Computed values

Calculations on CS2 (space group Pnma, No. 62) with MVS yield a directionally averaged hole effective mass (harmonic mean) of 1.644 m₀.